Simulation summary

- Pb2SSe2Sn (No. 8): SevenNet-l3i5 (machine-learned potential) average volume per atom 28.3 A^3/atom
- Cu2RuY4Zn (No. 166): MACE-MPA-0 (machine-learned potential) average volume per atom 21.3 A^3/atom
- B2NbV (No. 6): r2SCAN average volume per atom 10.3 A^3/atom
- Ta4Ru3Al (P4/mmm): r2SCAN average volume per atom 16.1 A^3/atom
- AuBi2Sb (R-3m): PBEsol average volume per atom 27.7 A^3/atom
- InSn3 (No. 194): PBEsol average volume per atom 26.1 A^3/atom
- MnAg3S4 (I-42m): PBEsol average volume per atom 20.6 A^3/atom
- Ca3Ge2In3Rh (No. 189): r2SCAN average volume per atom 22.8 A^3/atom
- As2Au2BaSr (No. 119): HSE06 average volume per atom 26.6 A^3/atom
- MgSe (No. 217): r2SCAN average volume per atom 32.9 A^3/atom
- Cu4HgSe6Sn2Te2Zn (No. 8): PBEsol average volume per atom 24.7 A^3/atom
- SrPd2AsP3 (Imm2): PBEsol average volume per atom 19.8 A^3/atom
- MgAlGaO4 (Imma): SG4 average volume per atom 10.0 A^3/atom
- FLi2NaTe (No. 123): PBEsol average volume per atom 16.7 A^3/atom
- Ni4Ru (No. 71): PET-OMat-S (machine-learned potential) average volume per atom 11.4 A^3/atom
- Al4As3P (No. 221): SevenNet-0 (machine-learned potential) average volume per atom 18.1 A^3/atom
- FH2K3 (No. 71): HSE06 average volume per atom 21.4 A^3/atom
- MgNi4Sc5 (No. 123): SevenNet-0 (machine-learned potential) average volume per atom 17.4 A^3/atom
- AsIn2P (No. 123): r2SCAN average volume per atom 21.9 A^3/atom
- Bi3S4SbSc8 (No. 42): PBEsol average volume per atom 21.5 A^3/atom
- BaCuSn (No. 12): SevenNet-0 (machine-learned potential) (remark: doubtful: it relaxed to a cell whose proportions differ from the given one's by over 8%) average volume per atom 28.5 A^3/atom
- CaMgY2 (P4/mmm): r2SCAN average volume per atom 32.8 A^3/atom
- AuCo2Zr2 (No. 127): PBEsol average volume per atom 15.6 A^3/atom
- Ir2In3 (P-3m1): MACE-MPA-0 (machine-learned potential) average volume per atom 20.0 A^3/atom